Compound & Space group & System & Method & Remark & Result \\
\hline
RhIrGa2 & P4/mmm & (100) surface & RPBE & relaxed again to a volume 8% larger than its try's & DFT (RPBE) adsorption energy for C* 2.86 eV; RPBE adsorption energy of CH$_3$ 0.82 eV; RPBE ΔΔE_ads (C − CH$_3$) 2.04 eV \\
Cu$_3$Rh$_5$ & R-3m & (0001) slab & RPBE & - & DFT (RPBE) adsorption energy for C* 3.77 eV; RPBE adsorption energy of CH$_3$ 1.12 eV; RPBE ΔΔE_ads (C − CH$_3$) 2.65 eV \\
Co$_4$Ge$_3$Zn$_3$ & I4/mmm & (001) slab & RPBE & - & DFT (RPBE) adsorption energy for C* 3.83 eV; RPBE adsorption energy of CH$_3$ 0.67 eV; RPBE ΔΔE_ads (C − CH$_3$) 3.15 eV \\
1T-RhTe2 & P-3m1 & (0001) surface & RPBE & - & DFT (RPBE) adsorption energy for C* 4.55 eV; RPBE adsorption energy of CH$_3$ 1.05 eV; RPBE ΔΔE_ads (C − CH$_3$) 3.50 eV \\
GaRh$_2$Sn$_2$ & P-3m1 & (0001) slab & RPBE & - & DFT (RPBE) adsorption energy for C* 3.71 eV; RPBE adsorption energy of CH$_3$ 0.91 eV; RPBE ΔΔE_ads (C − CH$_3$) 2.80 eV \\
tetragonal dimanganese antimonide & P4/nmm & (001) slab & RPBE & - & DFT (RPBE) adsorption energy for C* 3.35 eV; RPBE adsorption energy of CO -0.68 eV; RPBE ΔΔE_ads (C − CO) 4.03 eV \\
AgLaPbPtSn & P4/nmm & (001) slab & RPBE & relaxed again to a volume 8% larger than its try's & DFT (RPBE) adsorption energy for C* 4.06 eV; RPBE adsorption energy of CH$_3$ 1.61 eV; RPBE ΔΔE_ads (C − CH$_3$) 2.45 eV \\
D022 NbPd3 & I4/mmm & (112) surface & RPBE & - & DFT (RPBE) adsorption energy for C* 2.66 eV; DFT (RPBE) adsorption energy for O* -1.23 eV; ΔE_C* − ΔE_O* (RPBE) 3.89 eV \\
MnP-type molybdenum monoarsenide & - & (101) slab & RPBE & - & DFT (RPBE) adsorption energy for C* 2.62 eV; DFT (RPBE) adsorption energy for O* -0.36 eV; ΔE_C* − ΔE_O* (RPBE) 2.98 eV \\
ReSi$_4$V & P4/mmm & (110) slab & RPBE & - & DFT (RPBE) adsorption energy for C* 1.74 eV; DFT (RPBE) adsorption energy for O* -0.85 eV; ΔE_C* − ΔE_O* (RPBE) 2.59 eV \\
ThFe2Ge2 & I4/mmm & (001) surface & RPBE & - & DFT (RPBE) adsorption energy for C* 3.03 eV; DFT (RPBE) adsorption energy for O* -1.80 eV; ΔE_C* − ΔE_O* (RPBE) 4.83 eV \\
InPt$_2$Sn$_2$ & P6$_3$/mmc & (0001) slab & RPBE & - & DFT (RPBE) adsorption energy for C* 4.58 eV; RPBE adsorption energy of CH$_3$ 0.96 eV; RPBE ΔΔE_ads (C − CH$_3$) 3.62 eV \\